formula; space group; case; experiment; theory; remark; result
Pd5Zn4Al; P4/mmm; -; -; r2SCAN; -; "cell length a 3.100 angstrom; c 14.54 angstrom; mass density 9.751 g cm⁻³; average distance from each atom to its closest neighbor 2.619 angstrom"
Bi₃S₄; R3̄m; -; -; r2SCAN+D3(BJ); -; "cell length a 4.188 angstrom; c 36.15 angstrom; mass density 6.851 g cm⁻³; average distance from each atom to its closest neighbor 2.781 angstrom; shortest Bi–X distance (X in the first shell) 2.723 angstrom; maximum first-shell bond length around bismuth 2.858 angstrom"
Ag₇Pb; Fm3̄m; -; -; r2SCAN; -; "cell length a 8.410 angstrom; mass density 10.74 g cm⁻³; average distance from each atom to its closest neighbor 2.973 angstrom"
cubic perovskite SrRuO₃; -; -; SrRuO3 (orthorhombic, Pnma): density 6.484 g/cm³; r2SCAN; -; "cell length a 3.947 angstrom; mass density 6.394 g cm⁻³; average distance from each atom to its closest neighbor 2.137 angstrom"
MgZnO2; P3m1; +3% uniaxial strain along [11-20]; -; r2SCAN; -; "cell length a 3.256 angstrom; c 5.078 angstrom; mass density 4.245 g cm⁻³; average distance from each atom to its closest neighbor 1.976 angstrom; shortest Mg–X distance (X in the first shell) 1.966 angstrom; maximum first-shell bond length around magnesium 1.986 angstrom"
wurtzite-stannite Cu₂ZnGeSe₄; -; -; Cu2ZnGeSe4 (tetragonal): density 5.52 g/cm³ (calculated from X-ray cell); HSE06; -; "cell length a 7.869 angstrom; b lattice parameter 6.885 angstrom; c 6.530 angstrom; mass density 5.453 g cm⁻³; average distance from each atom to its closest neighbor 2.398 angstrom"
Gd₂MoO₆; I4̄2m; at 12 GPa; -; PBEsol; -; "cell length a 3.968 angstrom; c 15.32 angstrom; mass density 6.975 g cm⁻³; average distance from each atom to its closest neighbor 1.967 angstrom; shortest Mo–X distance (X in the first shell) 1.752 angstrom; maximum first-shell bond length around molybdenum 1.752 angstrom"
Fe₄Co₂PdNi; P4mm; -2% axial strain in the [110] direction; -; PBEsol; -; "cell length a 2.643 angstrom; c 13.14 angstrom; mass density 9.168 g cm⁻³; average distance from each atom to its closest neighbor 2.443 angstrom; shortest Co–X distance (X in the first shell) 2.373 angstrom; maximum first-shell bond length around cobalt 2.980 angstrom"
Fe₃CoAl₄; P4/mmm; at 2 GPa; -; PBEsol; -; "cell length a 2.828 angstrom; c 11.33 angstrom; mass density 6.127 g cm⁻³; average distance from each atom to its closest neighbor 2.449 angstrom; shortest Co–X distance (X in the first shell) 2.451 angstrom; maximum first-shell bond length around cobalt 2.451 angstrom"
ordered Si₀.₅Sn₀.₅; I4̄; +1.6% isotropic strain within the (001) plane; -; HSE06; -; "cell length a 9.598 angstrom; c 5.908 angstrom; mass density 4.479 g cm⁻³; average distance from each atom to its closest neighbor 2.527 angstrom; shortest Sn–X distance (X in the first shell) 2.615 angstrom; maximum first-shell bond length around tin 2.797 angstrom"
C6H7NO3; P21/m; -; -; r2SCAN+D3(BJ); -; "cell length a 5.789 angstrom; c 8.729 angstrom; mass density 1.523 g cm⁻³; average distance from each atom to its closest neighbor 1.172 angstrom; lattice angle β of the conventional cell 92.32 °; shortest O–X distance (X in the first shell) 1.215 angstrom"
Co₉B₂Ge₄; I4̄2m; +1.5% axial strain in the [001] direction; -; r2SCAN; -; "cell length a 8.632 angstrom; c 4.330 angstrom; mass density 8.672 g cm⁻³; average distance from each atom to its closest neighbor 2.171 angstrom; shortest B–X distance (X in the first shell) 2.116 angstrom; maximum first-shell bond length around boron 2.165 angstrom"
HfTi2PdNi3P4; Pm; +2% biaxial strain in the (001) plane; -; r2SCAN; -; "cell length a 6.276 angstrom; b lattice parameter 3.695 angstrom; c 6.884 angstrom; mass density 7.079 g cm⁻³; average distance from each atom to its closest neighbor 2.352 angstrom; maximum first-shell bond length around palladium 3.041 angstrom"
ordered Sn₀.₅Ge₀.₅Pb₂; Cm; at 4 GPa; -; r2SCAN; -; "cell length a 15.24 angstrom; b lattice parameter 4.547 angstrom; c 6.519 angstrom; mass density 8.297 g cm⁻³; average distance from each atom to its closest neighbor 2.706 angstrom; shortest Pb–X distance (X in the first shell) 2.668 angstrom"
Mg₃CdSnO₆; R3m; -; -; r2SCAN; -; "cell length a 3.450 angstrom; c 42.58 angstrom; mass density 4.539 g cm⁻³; average distance from each atom to its closest neighbor 1.976 angstrom"
Sc₅InN₆; P4/mmm; -1% isotropic strain within the (001) plane; -; r2SCAN; -; "cell length a 3.173 angstrom; c 13.74 angstrom; mass density 5.085 g cm⁻³; average distance from each atom to its closest neighbor 2.240 angstrom; shortest N–X distance (X in the first shell) 2.232 angstrom; maximum first-shell bond length around nitrogen 2.380 angstrom"
Rh₄Ni₂In₂BC; I4/mmm; -; -; r2SCAN; -; "cell length a 5.795 angstrom; c 7.754 angstrom; mass density 9.967 g cm⁻³; average distance from each atom to its closest neighbor 2.144 angstrom"
Zn₄InAlO₇; P6₃/mmc; -1.6% axial strain in the [11̄00] direction; unstrained Zn4InAlO7 ((1,4)-type, P63/mmc): a = 3.277, c = 32.72 Å; r2SCAN; -; "cell length a 3.217 angstrom; c 32.94 angstrom; mass density 5.730 g cm⁻³; average distance from each atom to its closest neighbor 1.952 angstrom; shortest Zn–X distance (X in the first shell) 1.961 angstrom; maximum first-shell bond length around zinc 1.984 angstrom"
Ne; Fm3̄m; at 4 GPa; -; HSE06+D3; doubtful: two programs disagree under rVV10; "cell length a 3.783 angstrom; average distance from each atom to its closest neighbor 2.675 angstrom; average Ne-site bond length (12 nearest neighbors) 2.675 angstrom"
Ta2Ni5Pd5; Pmmm; -; -; r2SCAN; -; "cell length a 3.717 angstrom; b lattice parameter 3.849 angstrom; c 11.31 angstrom; mass density 12.19 g cm⁻³; average distance from each atom to its closest neighbor 2.621 angstrom; shortest Ta–X distance (X in the first shell) 2.550 angstrom"
BaSrPBr; R3m; -; -; r2SCAN; -; "cell length a 4.578 angstrom; c 22.95 angstrom; mass density 4.016 g cm⁻³; average distance from each atom to its closest neighbor 3.154 angstrom"
LuScNi₂Ga₄; Amm2; -; -; PBEsol; -; "cell length a 6.437 angstrom; b lattice parameter 4.022 angstrom; c 9.579 angstrom; mass density 8.252 g cm⁻³; average distance from each atom to its closest neighbor 2.502 angstrom"
CHF₃; P6₃; at 3 GPa; -; HSE06+D3; -; "cell length a 4.915 angstrom; c 4.794 angstrom; mass density 2.318 g cm⁻³; average distance from each atom to its closest neighbor 1.237 angstrom; F-site bond distance averaged over the first neighbor shell 1.340 angstrom"
Ba₂GaO₃Br; P4/nmm; at 9 GPa; -; r2SCAN; -; "cell length a 3.952 angstrom; c 15.07 angstrom; mass density 6.664 g cm⁻³; average distance from each atom to its closest neighbor 2.296 angstrom"